First-principles data

Task: estimate the DD-r²SCANH with spin-orbit coupling result for defect chalcopyrite HgGa2S4 [I-4].
Answer: computed energy band gap 3.0 eV
In the lab, it shows a band gap of 2.84 eV (300 K, same data interpreted as direct gap, unpolarized, optical measurements).

Q: What does r²SCAN give for hexagonal PtTe [P63/mmc]?
A: The net spin moment is 0.0 μB/atom.

Q: What does r²SCAN give for chalcopyrite SnMgAs2?
A: The ε_elec from r2SCAN is 9.63.

Q: What does PBEsol give for hexagonal Pb3Zr5O [P63/mcm]?
A: The mean atomic volume is 20 Å³/atom.

Q: What does r²SCAN give for monoclinic Pt2NiTe3 [C2/m]?
A: The mean atomic volume is 24 Å³/atom.

Task: estimate the r²SCAN+rVV10 result for a (010)-oriented surface of orthorhombic Nb2SrSe4 [Cmm2] (remark: may be polar).
Answer: surface energy per unit area 1.1 J/m2

Task: estimate the r²SCAN result for a neutral Al vacancy in trigonal Al3Y8N6 [P-3m1].
Answer: total magnetic moment difference (cell with one vacancy minus perfect cell) 0.00 Bohr magnetons

Task: estimate the r²SCAN, with faces that a learned potential relaxed and DFT didn't result for cubic Ir8Mg3Ge4 [Pm-3m].
Answer: nanoparticle formation energy ΔEf at a size of 5 nm, using slab models relaxed only with a machine-learned interatomic potential -0.109 eV per atom